Computed values

Crystal & Symmetry & Case & Theory & Result & measured \\
\hline
Na$_2$ClBr & R$\bar{3}$m, rhombohedral & neutral missing sodium atom ($\mathrm{v_{Na}}$), supercell of 28 atoms & HSE06 & computed largest spacing between adjacent energy levels near the Fermi level 5.706 eV; computed HOMO-LUMO gap 0.000 eV; total spin magnetic moment of the cell 1 μB; maximum local spin moment 0.190 μB & - \\
BiSb$_3$Se$_3$Te$_3$ & Cm, monoclinic & - & HSE06@PBE & computed largest spacing between adjacent energy levels near the Fermi level 0.367 eV; computed HOMO-LUMO gap 0.367 eV & - \\
α-Bi$_2$SeO$_5$ & - & substitutional germanium impurity at the bismuth site ($\mathrm{Ge_{Bi}}$) (3-fold site), 1 out of 8 & rev-vdW-DF2 & computed largest spacing between adjacent energy levels near the Fermi level 1.374 eV; computed HOMO-LUMO gap 0.488 eV & - \\
Sc$_2$InGaO$_6$ & R3, rhombohedral & substitutional tin impurity at the gallium site ($\mathrm{Sn_{Ga}}$), 1 out of 4 & PBE & computed largest spacing between adjacent energy levels near the Fermi level 2.896 eV; computed HOMO-LUMO gap 0.000 eV & - \\
GaAl$_5$N$_3$P$_3$ & Cm, monoclinic & - & r2SCAN0 & computed largest spacing between adjacent energy levels near the Fermi level 1.858 eV; computed HOMO-LUMO gap 1.858 eV & - \\
rock salt zinc oxide & Fm$\bar{3}$m, cubic & - & HSE06+D3(BJ)-ATM & computed largest spacing between adjacent energy levels near the Fermi level 2.752 eV; computed HOMO-LUMO gap 2.752 eV & ZnO (phase not stated): band gap 3.37 eV (bulk literature value) \\
Th$_2$N$_2$Se & I4/mmm, tetragonal & substitutional arsenic impurity at the selenium site ($\mathrm{As_{Se}}$), 1 out of 5 & HSE06 & computed largest spacing between adjacent energy levels near the Fermi level 1.676 eV; computed HOMO-LUMO gap 0.000 eV; total spin magnetic moment of the cell 1 μB; maximum local spin moment 0.295 μB & - \\
wurtzite aluminum nitride & - & neutral missing aluminum atom ($\mathrm{v_{Al}}$), supercell of 36 atoms & HSE06@PBE & computed largest spacing between adjacent energy levels near the Fermi level 3.173 eV; computed HOMO-LUMO gap 0.806 eV; total spin magnetic moment of the cell 3 μB; maximum local spin moment 0.226 μB & undoped AlN (2H, P63mc): band gap 6.2 eV (300 K) \\